When a neutral S vacancy defect (next to 4 La) in LaHS2 in P2_1/m (calculated in a cell of 32 atoms) is calculated with r²SCAN, the total spin moment m_s of the cell is 0.071 μB and the largest on-site spin moment is 0.047 μB.
When the (001) ScAu3 surface in Pmmn (film 10.0 angstroms in thickness) is calculated with PET-MAD-S 1.6 (machine-learned potential), the γ_surf is 1.11 J m-2.
We ran r²SCAN on Ta3S4 in P6_3/m and found that its crystal density is 8.274 g/cm³, its average nearest-neighbor distance is 2.478 angstrom, its lattice parameter along the a axis is 9.658 angstrom, its c-axis lattice parameter is 3.334 angstrom and its mean separation ⟨d⟩ between tantalum and its 8 closest neighbors is 2.609 angstrom.
When neutral antisite Co on the Cu sublattice (next to 10 Co and 2 Cu) in Co5NiCu2 in Pmm2 (pure-element reservoirs, 32-atom supercell) is calculated with r²SCAN, the formation energy is -0.40 eV.